DFT results

| Crystal | Space group | Method | Formation energy [eV/atom] |
|---|---|---|---|
| Hf2Zr3Co2 | C2/m | r²SCAN | -0.15 |